Simulation summary

Q: What does PBEsol give for Al1 Ga1 In2 N4 [Amm2]?
A: The volume is 13.0 Å³/atom.

Q: What does rev-vdW-DF2 give for Nb1 S2 [Pa-3]?
A: The formation energy is -0.81 eV/atom.
Experiment gives Nb1 S2 (phase not stated) a formation enthalpy of -356 kJ/mol (298.15 K).

Q: What does PBEsol give for F6 Hg1 W1 [R-3]?
A: The volume is 23.9 Å³/atom.

Q: What does PET-OMAD-S (machine-learned potential) give for Al1 Sn1 Ta4 [I422]?
A: The shear modulus (Hill average) is 68.65 GPa, the Young's modulus (Hill average) is 181.8 GPa, the elastic constant C11 is 238.7 GPa, the elastic constant C12 is 165.0 GPa, the elastic constant C13 is 117.1 GPa and the elastic constant C33 is 271.1 GPa.

Task: estimate the r2SCAN result for Co2 In1 Ni2 U1 [P-4m2].
Answer: volume 13.8 Å³/atom

Q: What does mBEEF give for C3 Mo1 Si1 V1 [P3m1]?
A: The density of states within about 0.4 eV of the Fermi level is 0.497 states/eV per atom, the spin polarisation near the Fermi level is 21.61 % and the largest spin moment on one atom is 0.732 μB.

Task: estimate the HSE06 result for B-Ta2O5 [C2/c] ((001) biaxial strain, ε = +0.5%).
Answer: longest distance from O to its first shell of neighbours 2.139 Å and strain normal to the (001) plane -0.390 %

Q: What does PBEsol give for Al1 Mg1 Ni2 [P63/mmc]?
A: The lowest optical phonon at the zone centre (negative if imaginary) is 108.7 cm⁻¹.